## AgMo3 in P2/m
HSE06 results
shear sound speed (polycrystalline): 2.686 km s⁻¹
Debye temperature from elastic constants: 356.6 K

## GaMg6NTl in F-43m
PET-OMat-S (machine-learned potential) results
shear sound speed (polycrystalline): 2.514 km s⁻¹
Debye temperature from elastic constants: 312.6 K

## Pt3Pd6Tl2Cd in C2/m
PBEsol results
shear sound speed (polycrystalline): 1.686 km s⁻¹
Debye temperature from elastic constants: 225.1 K

## B4HfZr3 in Cm
MACE-MPA-0 (machine-learned potential) results
shear sound speed (polycrystalline): 3.650 km s⁻¹
Debye temperature from elastic constants: 506.9 K

## Au6NbTa2 in R-3m
PET-MAD-S 1.6 (machine-learned potential) results
shear sound speed (polycrystalline): 1.914 km s⁻¹
Debye temperature from elastic constants: 248.2 K

## Hg2MgTe4Zn in Pmm2
PBEsol results
shear sound speed (polycrystalline): 1.529 km s⁻¹
Debye temperature from elastic constants: 160.3 K

## CoPtW in Imm2
HSE06 results
shear sound speed (polycrystalline): 2.823 km s⁻¹
Debye temperature from elastic constants: 394.4 K

## CdMgSe2TeZn in P1
PET-OMAD-S (machine-learned potential) results
shear sound speed (polycrystalline): 1.825 km s⁻¹
Debye temperature from elastic constants: 202.5 K

## CdGaInSe2Te2 in C2
PET-MAD-S 1.6 (machine-learned potential) results
shear sound speed (polycrystalline): 1.728 km s⁻¹
Debye temperature from elastic constants: 181.6 K

## Ge6La2NiRh in Amm2
MACE-MPA-0 (machine-learned potential) results
shear sound speed (polycrystalline): 2.446 km s⁻¹
Debye temperature from elastic constants: 301.1 K

## AgAuH6K2 in I4/mmm
PBEsol results
shear sound speed (polycrystalline): 1.832 km s⁻¹
Debye temperature from elastic constants: 253.0 K

## Cu2MgS2Se2Ti in Fmm2
PBEsol results
shear sound speed (polycrystalline): 1.959 km s⁻¹
Debye temperature from elastic constants: 240.7 K

## CSi4Sn in Imm2
HSE06 results
shear sound speed (polycrystalline): 4.295 km s⁻¹
Debye temperature from elastic constants: 536.8 K

## Co3GaIn2Sc6 in Cmmm
r2SCAN results
remark: doubtful
shear sound speed (polycrystalline): 3.099 km s⁻¹
Debye temperature from elastic constants: 386.9 K

## Br4I2Na2Te in C2/m
PBEsol results
shear sound speed (polycrystalline): 1.048 km s⁻¹
Debye temperature from elastic constants: 109.1 K

## AlFe6GaSi4 in I4/mmm
PET-OMat-S (machine-learned potential) results
shear sound speed (polycrystalline): 4.128 km s⁻¹
Debye temperature from elastic constants: 616.1 K

## K2AuCoO4 in Pm
r2SCAN results
shear sound speed (polycrystalline): 1.999 km s⁻¹
Debye temperature from elastic constants: 252.2 K

## Br2Fr2IK in C2/m
PBEsol results
shear sound speed (polycrystalline): 1.085 km s⁻¹
Debye temperature from elastic constants: 99.91 K

## AlBeInSe3Te in P1
r2SCAN results
shear sound speed (polycrystalline): 2.303 km s⁻¹
Debye temperature from elastic constants: 257.3 K

## GaAlB2N4 in R3m
PBEsol results
shear sound speed (polycrystalline): 5.613 km s⁻¹
Debye temperature from elastic constants: 916.5 K

## Ge3SSe3Sn3Te2 in Cm
PET-OMAD-S (machine-learned potential) results
shear sound speed (polycrystalline): 1.877 km s⁻¹
Debye temperature from elastic constants: 211.8 K

## BaBr2MgO2Pb in Cm
PBEsol results
shear sound speed (polycrystalline): 1.763 km s⁻¹
Debye temperature from elastic constants: 206.6 K

## Fe3PbSn2 in P-6m2
PBEsol results
shear sound speed (polycrystalline): 2.365 km s⁻¹
Debye temperature from elastic constants: 300.0 K

## NbPt3VZn in I4/mmm
SevenNet-0 (machine-learned potential) results
shear sound speed (polycrystalline): 1.703 km s⁻¹
Debye temperature from elastic constants: 230.4 K